Compound; Space group; Case; Method; Remark; Result
Rh atom inserted into amorphous GeSe; -; Fermi level at mid-gap; DD-PBE0 on r²SCAN geometries; "not checked against measurements; a learned potential made the glass"; energetically favored charge state 1 e
Ta_i in a-SiN:H ([H] = 20 at.%); -; Fermi level at mid-gap; PBEsol on r²SCAN geometries; "not checked against measurements; the glass is a bond-switching model"; energetically favored charge state 1 e
Y dissolved interstitially in a-SiCN:H with 21% H; -; Fermi level at mid-gap; r2SCAN; "not checked against measurements; the glass is a bond-switching model; the guest binds to a flaw of the glass in some cells"; energetically favored charge state 1 e
silicon carbide (SiC); P6_3mc, hexagonal; P on C's site at the Si core of the basal 30° Shockley partial, 4H polytype, Burgers vector 1/3⟨1-100⟩, line along ⟨11-20⟩, glide plane (0001), core structure: glide set, with its core atoms paired along the line, one defect per 12.3 Å of line; HSE06 on r²SCAN geometries; not checked against measurements; "lowest-formation-energy charge state in the dislocation core, EF at midgap 1 e; equilibrium charge state q in the bulk for EF = E_VBM + Eg/2 1 e"
Fe atom inserted into amorphous Al2O3; -; Fermi level at mid-gap; DD-PBE0 on r²SCAN geometries; "not checked against measurements; a learned potential made the glass"; energetically favored charge state 2 e
gallium nitride (GaN); P6_3mc, hexagonal; Cd on Ga's site at the threading edge (a-type) dislocation, Burgers vector 1/3⟨11-20⟩, line along [0001], glide plane (1-100), core structure: 8 ring, one defect per 10.4 Å of line; HSE06 on r²SCAN geometries; not checked against measurements; "lowest-formation-energy charge state in the dislocation core, EF at midgap -1 e; equilibrium charge state q in the bulk for EF = E_VBM + Eg/2 -1 e; core-site defect level (0/-1) above bulk Ev 1.16 eV; (0/-1) transition level above the bulk valence band maximum for the defect in bulk material 0.40 eV"
excess Ni atom dissolved in P-doped SiO2 glass with P:Si of 1:8; -; Fermi level at mid-gap; r2SCAN; "not checked against measurements; the glass is a bond-switching model"; energetically favored charge state 1 e
GaSb; F-43m; Be on Ga's site at the Sb core of the 30° Shockley partial, Burgers vector 1/6⟨112⟩, line along ⟨110⟩, glide plane (111), core structure: glide set, with its core atoms paired along the line, one defect per 17.3 Å of line; HSE06 on r²SCAN geometries; "not checked against measurements; an electronic state is unsure"; "lowest-formation-energy charge state in the dislocation core, EF at midgap -1 e; equilibrium charge state q in the bulk for EF = E_VBM + Eg/2 -1 e"
gallium arsenide (GaAs); F-43m, cubic; P on Ga's site at the Ga core of the 30° Shockley partial, Burgers vector 1/6⟨112⟩, line along ⟨110⟩, glide plane (111), core structure: glide set, with its core atoms paired along the line, one defect per 16.0 Å of line; HSE06 on r²SCAN geometries; not checked against measurements; "lowest-formation-energy charge state in the dislocation core, EF at midgap 2 e; equilibrium charge state q in the bulk for EF = E_VBM + Eg/2 2 e; (+2/+1) transition level above the bulk valence band maximum for the defect in bulk material 0.74 eV; (+1/0) transition level above the bulk valence band maximum for the defect in bulk material 0.89 eV"
interstitial Ir in a bond-switching model of normal-density amorphous SiO2; -; Fermi level at mid-gap; r²SCAN+rVV10 on r²SCAN geometries; "not checked against measurements; the glass is a bond-switching model"; energetically favored charge state 0.00 e
gallium phosphide (GaP); F-43m, cubic; Te on P's site at the P core of the Lomer edge dislocation, Burgers vector 1/2⟨110⟩, line along ⟨110⟩, glide plane (001), core structure: 5/7 ring, one defect per 15.4 Å of line; HSE06 on r²SCAN geometries; "not checked against measurements; the crystal between the cell's cores is strongly sheared"; "lowest-formation-energy charge state in the dislocation core, EF at midgap 1 e; equilibrium charge state q in the bulk for EF = E_VBM + Eg/2 1 e"
an extra Ag atom in amorphous SiO2 of ordinary density, built by bond switching; -; Fermi level at mid-gap; r2SCAN; "not checked against measurements; the glass is a bond-switching model"; energetically favored charge state 1 e
an extra La atom in amorphous In2O3; -; Fermi level at mid-gap; HSE06 on r²SCAN geometries; "not checked against measurements; a learned potential made the glass"; energetically favored charge state 3 e
extra Mg atom in borophosphosilicate glass at a 3:2:14 ratio of B to P to Si; -; Fermi level at mid-gap; HSE06 on r²SCAN geometries; "not checked against measurements; the glass is a bond-switching model; no lower charge was tried"; energetically favored charge state 2 e
an extra Ti atom in fluorosilicate glass (SiOF) with 7% F; -; Fermi level at mid-gap; HSE06 on r²SCAN geometries; "not checked against measurements; the glass is a bond-switching model"; energetically favored charge state 2 e
Si; Fd-3m; interstitial V at the 90° Shockley partial, Burgers vector 1/6⟨112⟩, line along ⟨110⟩, glide plane (111), core structure: glide set, with the single-period reconstruction, one defect per 15.4 Å of line; HSE06 on r²SCAN geometries; not checked against measurements; "lowest-formation-energy charge state in the dislocation core, EF at midgap 1 e; equilibrium charge state q in the bulk for EF = E_VBM + Eg/2 1 e; core-site defect level (+2/+1) above bulk Ev 0.44 eV; core-site defect level (+1/0) above bulk Ev 0.60 eV; (+2/+1) transition level above the bulk valence band maximum for the defect in bulk material 0.44 eV; (+1/0) transition level above the bulk valence band maximum for the defect in bulk material 1.00 eV"